{"compound": "CaCl4Mn", "space_group": "Fdd2", "method": "r2SCAN+U", "heat of formation [eV atom⁻¹]": -2.16}
{"compound": "GaGeMn", "space_group": "P4/nmm", "method": "r2SCAN", "heat of formation [eV atom⁻¹]": -0.12}
{"compound": "As2CaCd2", "space_group": "P-3m1", "method": "r2SCAN", "heat of formation [eV atom⁻¹]": -0.75}
{"compound": "TiN", "space_group": "P63/mmc", "method": "PBE", "heat of formation [eV atom⁻¹]": -1.48, "experimental value": "TiN (face-centred cubic, Fm-3m): formation enthalpy -80.5 kcal/mol"}
{"compound": "K2MnF6", "space_group": "P63mc", "method": "PBE", "heat of formation [eV atom⁻¹]": -2.71}
{"compound": "Cs2PbSn", "space_group": "C2", "method": "r2SCAN", "heat of formation [eV atom⁻¹]": -0.35}
{"compound": "K3Se5Ta", "space_group": "P21", "system": "spin-restricted", "method": "r2SCAN+rVV10", "heat of formation [eV atom⁻¹]": -1.12}
{"compound": "LaCu3Ru4O12", "space_group": "Im-3", "method": "r2SCAN", "heat of formation [eV atom⁻¹]": -1.38}
{"compound": "Br2I3Ta", "space_group": "P-1", "method": "r2SCAN+rVV10", "heat of formation [eV atom⁻¹]": -0.73}
{"compound": "Ta3Co8Be3", "space_group": "Fm-3m", "method": "r2SCAN", "heat of formation [eV atom⁻¹]": -0.14}
{"compound": "CoF3O2Rb4", "space_group": "Cmmm", "method": "r2SCAN", "heat of formation [eV atom⁻¹]": -2.21}
{"compound": "NbTc3", "space_group": "Fm-3m", "method": "r2SCAN", "heat of formation [eV atom⁻¹]": -0.02}